Calculated properties

## SrCaMg4Sb4 [C2/m]
WC results
remark: doubtful: it includes the strain energy of another functional's geometry
mixing energy relative to CaMg2Sb2 and SrMg2Sb2 in the P-3m1 structure: 3.818 meV per atom